Simulation summary

[rVV10] CS2 [No. 64]: median optical transition energy E_med = 3.868 eV
[HLE17] GeTiO3 [P4mm]: median optical transition energy E_med = 6.628 eV
[DFT-PBEsol] Pb3Te2Br2 [No. 12], biaxially strained by +0.75% in the (001) plane: median optical transition energy E_med = 2.842 eV, energy relative to the unstrained structure = 0.552 meV atom⁻¹, average of the two in-plane principal stresses (tension taken as positive) = 0.380 GPa
[r2SCAN+rVV10] PbGe2Br6 [C2/m]: median optical transition energy E_med = 5.372 eV